Within PBEsol on HSE06 geometries, an In-for-Ga substitution next to a Ca-for-Ga substitution (InGa–CaGa) in wurtzite gallium nitride (space group P6₃mc) (charge 0, spin 1/2, about C1 symmetry, nucleus: Ga with 4 N at 1.93 to 1.95 Å, 4.66 Å from the atom with the most spin) is found to have a quadrupole coupling eQVzz/h of ⁶⁹Ga of -4.02 MHz and a net spin on the atom (in its Voronoi cell) of 0.003 electrons.
Within DD-PBE0 on HSE06 geometries, a Be-for-Ga substitution next to an Al-for-Ga substitution (BeGa–AlGa) in monoclinic gallium(III) oxide (charge +1, spin 1, on the Ga site with 4 O at a mean 1.84 Å and the Ga site with 6 O at a mean 2.00 Å, about C1 symmetry, nucleus: Ga with 6 O at 1.92 to 2.16 Å, 2.16 Å from the atom with the most spin) is found to have a quadrupole coupling eQVzz/h of ⁶⁹Ga of 26.8 MHz and a net spin on the atom (in its Voronoi cell) of -0.007 electrons.